Computed values

1. NaLaSb2O7 in Imma: DFT (r2SCAN) magnetization M 0.0 μ_B/atom
2. MgZn4O5 in P21: r2SCAN+rVV10 magnetization M 0.0 μ_B/atom
3. CoAlO3 in R-3: DFT (r2SCAN) magnetization M 0.0 μ_B/atom
4. gamma′-Ni3Al in Pm-3m: DFT (r2SCAN) magnetization M 0.2 μ_B/atom [measured: saturation moment per atom = 0.0575 μB (L12)]
5. LiHg2AlO4 in Pc: DFT (r2SCAN) magnetization M 0.0 μ_B/atom
6. BiSbS3 in P213: r2SCAN+rVV10 magnetization M 0.0 μ_B/atom
7. Sc2RuGe2 in C2/m: DFT (r2SCAN) magnetization M 0.0 μ_B/atom
8. PtGe2 in Cmce: DFT (r2SCAN) magnetization M 0.0 μ_B/atom
9. Hg8Ir8O27 in P-4m2: DFT (r2SCAN) magnetization M 0.0 μ_B/atom
10. Mo2TcGe3Si3 in P212121: DFT (r2SCAN) magnetization M 0.0 μ_B/atom
11. LuAu3O6 in C2/m: DFT (r2SCAN) magnetization M 0.0 μ_B/atom
12. SrB2O3F2 in P21: DFT (r2SCAN) magnetization M 0.0 μ_B/atom